r²SCAN gives Hf2CdSrO6 [Pmc2_1, #26] a compression modulus of 174 GPa.
r²SCAN+U gives In2Cu2O5 [P2_12_12, #18] a compression modulus of 156 GPa.
GGA-PBEsol predicts that VTi3Li2N6 [C2/m, #12] has a compression modulus of 221 GPa.
r²SCAN+rVV10 gives Sb4S3 [R-3m] a compression modulus of 36 GPa.
r²SCAN+U gives Mo4Cr2O9 [P-3c1, #165] a compression modulus of 207 GPa.
r²SCAN gives Pd4Ni [P-3m1, #164] a compression modulus of 181 GPa.
GGA-PBEsol predicts that Fe3Al2 [I4] has a compression modulus of 137 GPa.
r²SCAN predicts that Be7C2N2 [R3m, #160] has a compression modulus of 203 GPa.